Calculated properties

[r2SCAN] orthorhombic Pd₃Au₂Ge (Cmmm, no. 65): ⟨q_Bader⟩(Pd) = -0.08 e, ⟨q_Bader⟩(Au) = -0.16 e, ⟨q_Bader⟩(Ge) = 0.55 e
[r2SCAN+rVV10] orthorhombic ordered SbTe₀.₅Se₂.₅ (Cmcm, no. 63): ⟨q_Bader⟩(Sb) = 1.02 e, ⟨q_Bader⟩(Te) = 0.81 e, ⟨q_Bader⟩(Se) = -0.57 e
[r2SCAN+rVV10] tetragonal LaPdBi₂ (P4/nmm, no. 129): ⟨q_Bader⟩(La) = 1.49 e, ⟨q_Bader⟩(Pd) = -0.64 e, ⟨q_Bader⟩(Bi) = -0.43 e
[r2SCAN+U] monoclinic KPbFeOF₆ (C2/m, no. 12): ⟨q_Bader⟩(K) = 0.90 e, ⟨q_Bader⟩(Pb) = 1.64 e, ⟨q_Bader⟩(Fe) = 2.13 e, ⟨q_Bader⟩(O) = -0.01 e, ⟨q_Bader⟩(F) = -0.78 e
[r2SCAN] Ca6Ag2S (P21/c): ⟨q_Bader⟩(Ca) = 1.21 e, ⟨q_Bader⟩(Ag) = -2.79 e, ⟨q_Bader⟩(S) = -1.69 e
[r2SCAN] trigonal In₂SiF₆ (P-3m1, no. 164): ⟨q_Bader⟩(In) = 0.96 e, ⟨q_Bader⟩(Si) = 3.41 e, ⟨q_Bader⟩(F) = -0.89 e
[r2SCAN] monoclinic Y₄Ni₂Ru (C2/m, no. 12): ⟨q_Bader⟩(Y) = 1.40 e, ⟨q_Bader⟩(Ni) = -1.60 e, ⟨q_Bader⟩(Ru) = -2.38 e
[r2SCAN+rVV10] LaScAs (P4/nmm): ⟨q_Bader⟩(La) = 1.09 e, ⟨q_Bader⟩(Sc) = 1.09 e, ⟨q_Bader⟩(As) = -2.18 e
[r2SCAN] tetragonal Sr₅Zn₂Bi (I4/mcm, no. 140): ⟨q_Bader⟩(Sr) = 1.17 e, ⟨q_Bader⟩(Zn) = -1.72 e, ⟨q_Bader⟩(Bi) = -2.31 e
[r2SCAN+rVV10] hexagonal LiBaAs (P-6m2, no. 187): ⟨q_Bader⟩(Li) = 0.85 e, ⟨q_Bader⟩(Ba) = 1.26 e, ⟨q_Bader⟩(As) = -2.10 e
[r2SCAN] rhombohedral ScMg₃Pd₃ (R3m, no. 160): ⟨q_Bader⟩(Sc) = 1.52 e, ⟨q_Bader⟩(Mg) = 1.52 e, ⟨q_Bader⟩(Pd) = -2.03 e
[r2SCAN+rVV10] CeHICl (P-3m1): ⟨q_Bader⟩(Ce) = 1.88 e, ⟨q_Bader⟩(H) = -0.59 e, ⟨q_Bader⟩(I) = -0.57 e, ⟨q_Bader⟩(Cl) = -0.71 e
[r2SCAN] tetragonal SrRh₄B₄ (P4₂/n, no. 86): ⟨q_Bader⟩(Sr) = 1.42 e, ⟨q_Bader⟩(Rh) = -0.32 e, ⟨q_Bader⟩(B) = -0.03 e
[r2SCAN+rVV10] tetragonal FrPbI₂Br (P4/mmm, no. 123): ⟨q_Bader⟩(Fr) = 0.88 e, ⟨q_Bader⟩(Pb) = 1.07 e, ⟨q_Bader⟩(I) = -0.63 e, ⟨q_Bader⟩(Br) = -0.69 e
[r2SCAN+rVV10] triclinic C₁₂H₁₄N₄ (P-1, no. 2): ⟨q_Bader⟩(C) = 0.30 e, ⟨q_Bader⟩(H) = 0.10 e, ⟨q_Bader⟩(N) = -1.24 e
[r2SCAN+rVV10] Pt2SnBi2 (P21/m): ⟨q_Bader⟩(Pt) = -0.93 e, ⟨q_Bader⟩(Sn) = 0.87 e, ⟨q_Bader⟩(Bi) = 0.50 e
[r2SCAN] hexagonal ScTi₂B₆ (P6/mmm, no. 191): ⟨q_Bader⟩(Sc) = 1.56 e, ⟨q_Bader⟩(Ti) = 1.54 e, ⟨q_Bader⟩(B) = -0.77 e
[r2SCAN] monoclinic Mg₆PdAg₃ (P2₁/m, no. 11): ⟨q_Bader⟩(Mg) = 1.48 e, ⟨q_Bader⟩(Pd) = -3.01 e, ⟨q_Bader⟩(Ag) = -1.96 e
[r2SCAN] orthorhombic CsPO₂Cl₂ (Pnma, no. 62): ⟨q_Bader⟩(Cs) = 0.92 e, ⟨q_Bader⟩(P) = 3.40 e, ⟨q_Bader⟩(O) = -1.51 e, ⟨q_Bader⟩(Cl) = -0.64 e
[r2SCAN+rVV10] orthorhombic Sr₅Bi₂Sb₂ (Cmce, no. 64): ⟨q_Bader⟩(Sr) = 1.37 e, ⟨q_Bader⟩(Bi) = -1.97 e, ⟨q_Bader⟩(Sb) = -1.45 e
[r2SCAN] hexagonal GeVS₂ (P6₃/mmc, no. 194): ⟨q_Bader⟩(Ge) = 0.34 e, ⟨q_Bader⟩(V) = 1.42 e, ⟨q_Bader⟩(S) = -0.88 e
[r2SCAN+rVV10] LiAu3ZrTe4 (P-43m): ⟨q_Bader⟩(Li) = 0.88 e, ⟨q_Bader⟩(Au) = -0.39 e, ⟨q_Bader⟩(Zr) = 1.72 e, ⟨q_Bader⟩(Te) = -0.36 e
[r2SCAN] Sr2Zn3Ge (Pmm2): ⟨q_Bader⟩(Sr) = 1.38 e, ⟨q_Bader⟩(Zn) = -0.52 e, ⟨q_Bader⟩(Ge) = -1.20 e
[r2SCAN] rhombohedral Ca₂MgAl₃ (R-3m, no. 166): ⟨q_Bader⟩(Ca) = 1.27 e, ⟨q_Bader⟩(Mg) = 1.27 e, ⟨q_Bader⟩(Al) = -1.27 e
[r2SCAN] cubic Ca₄MgB₃N₆ (Im-3m, no. 229): ⟨q_Bader⟩(Ca) = 1.47 e, ⟨q_Bader⟩(Mg) = 1.74 e, ⟨q_Bader⟩(B) = 2.09 e, ⟨q_Bader⟩(N) = -2.31 e
[r2SCAN] hexagonal Cs₆Ag₂O (P6₃mc, no. 186): ⟨q_Bader⟩(Cs) = 0.61 e, ⟨q_Bader⟩(Ag) = -1.08 e, ⟨q_Bader⟩(O) = -1.45 e
[r2SCAN+rVV10] triclinic C₁₃H₈Br₃NO (P-1, no. 2): ⟨q_Bader⟩(C) = 0.12 e, ⟨q_Bader⟩(H) = 0.15 e, ⟨q_Bader⟩(O) = -1.21 e, ⟨q_Bader⟩(N) = -1.34 e, ⟨q_Bader⟩(Br) = -0.07 e
[r2SCAN] orthorhombic Pd₃RhTe₂ (Ibam, no. 72): ⟨q_Bader⟩(Pd) = -0.11 e, ⟨q_Bader⟩(Rh) = -0.14 e, ⟨q_Bader⟩(Te) = 0.24 e
[r2SCAN] triclinic Ni₄PdCu₇ (P-1, no. 2): ⟨q_Bader⟩(Ni) = -0.02 e, ⟨q_Bader⟩(Pd) = -0.39 e, ⟨q_Bader⟩(Cu) = 0.07 e
[r2SCAN+rVV10] monoclinic Sn₅S₂Br₆ (C2/m, no. 12): ⟨q_Bader⟩(Sn) = 1.15 e, ⟨q_Bader⟩(S) = -1.00 e, ⟨q_Bader⟩(Br) = -0.63 e
[r2SCAN+rVV10] monoclinic C₇H₅ClN₂O (P2₁/c, no. 14): ⟨q_Bader⟩(C) = 0.40 e, ⟨q_Bader⟩(H) = 0.24 e, ⟨q_Bader⟩(O) = -1.15 e, ⟨q_Bader⟩(N) = -1.30 e, ⟨q_Bader⟩(Cl) = -0.28 e
[r2SCAN] hexagonal Hf₆IrSe₂ (P-62m, no. 189): ⟨q_Bader⟩(Hf) = 0.98 e, ⟨q_Bader⟩(Ir) = -2.60 e, ⟨q_Bader⟩(Se) = -1.65 e